DFT results

Pb₂PuI₆ [C2/m, monoclinic]; r2SCAN+rVV10; minimum Pu–I interatomic distance 3.21 Å; minimum Pb–I interatomic distance 3.24 Å
Sr₃SbAs₂ [P6̄2m, hexagonal]; r2SCAN+rVV10; unsigned quadrupole coupling constant (QCC) of As 256 MHz; highest-frequency As NQR line 128 MHz
Ba₂Ir₃CuSn₄ [P4̄m2, tetragonal]; r2SCAN; minimum Cu–Sn interatomic distance 2.68 Å; minimum Ir–Sn interatomic distance 2.68 Å; minimum Ba–Ir interatomic distance 3.50 Å
Hf₂MoB₂ [P4/mbm, tetragonal]; r2SCAN; small-sphere absorption in water over the 400–700 nm range 14 μm²/μm³; small-sphere absorption in water over the 700–1350 nm range 5.8 μm²/μm³
CoNi₂Pd [P4/mmm, tetragonal]; r2SCAN; number of 3d electrons per cobalt atom in filled states 7.7; normalized first moment of the occupied Co 3d projected density of states about E_F -3.10 eV; number of 3d electrons per nickel atom in filled states 8.8; normalized first moment of the occupied Ni 3d projected density of states about E_F -2.20 eV; number of 4d electrons per palladium atom in filled states 9.3; normalized first moment of the occupied Pd 4d projected density of states about E_F -3.25 eV
calcium thiocyanate [C2/c, monoclinic]; r2SCAN; modulus of elasticity in shear 18.9 GPa; modulus of elasticity 47.5 GPa; transverse contraction ratio 0.26; volumetric mass density 2.14 g/cm3; bulk modulus B 30.0 GPa; Ranganathan–Ostoja-Starzewski anisotropy index 1.4
TaNb₃In₂C₂ [P3m1, trigonal]; r2SCAN; number of 5p electrons per indium atom in filled states 2.2; normalized first moment of the occupied In 5p projected density of states about E_F -3.44 eV; number of 2p electrons per carbon atom in filled states 3.2; normalized first moment of the occupied C 2p projected density of states about E_F -4.91 eV
Sr₂Zn₁₂Al₅ [R3̄m, rhombohedral]; r2SCAN; ħω_p (intraband, unscreened) 4.42 eV; energy of the lowest plasmon mode 12.75 eV; LSPR quality factor −ε′/ε″ (λ = 633 nm) 0.49; α_s (opaque sample) 27 %; visible light transmittance of a 10 nm film 10 %; bandwidth of hyperbolic dispersion 0.00 eV